| crystal | system | functional | remark | result |
|---|---|---|---|---|
| Ga diffusion in bulk Rh | - | r²SCAN | this method missed its lab check | migration barrier of the pair of substitutional Ga and a vacancy on Rh sites 1.64 eV |
| Ga diffusion along the coincidence interface of Rh(111) with Ti-terminated TiN(111) | matched at 16:13 surface cells, rotated by 13.9°, TiN strained by -0.4% and -0.4% | r²SCAN | this method missed its lab check; an idealized interface; metastable, as the host can rebuild around the defect | migration barrier of the pair of substitutional Ga and a vacancy on Rh sites (along [-101]) 1.71 eV; migration barrier of the pair of substitutional Ga and a vacancy on Rh sites (along [1-21]) 1.71 eV |